First-principles data

## Nb4CrSi3 [I4/mcm]
r2SCAN meta-GGA results
E_f: -0.64 eV atom⁻¹

## CuGePS [Pca21]
r²SCAN+rVV10 results
E_f: -0.28 eV atom⁻¹

## BIn4N3Ti8 [P-3m1, #164]
r2SCAN meta-GGA results
E_f: -1.02 eV atom⁻¹

## n = 2 Ruddlesden–Popper O7Sr3Ti2
r²SCAN+rVV10 results
E_f: -3.47 eV atom⁻¹

## MoGeSi [P4/nmm]
r2SCAN meta-GGA results
E_f: -0.31 eV atom⁻¹

## erbium copper oxide ErCuO2 [R-3m, #166]
r²SCANh results
E_f: -2.69 eV atom⁻¹

## copper indium selenide CuIn2Se4 [I-4, #82]
r²SCAN+rVV10 results
E_f: -0.50 eV atom⁻¹

## sodium cadmium tin oxide Na2CdSn3O8 [R-3m, #166]
HSE06 hybrid DFT results
E_f: -1.62 eV atom⁻¹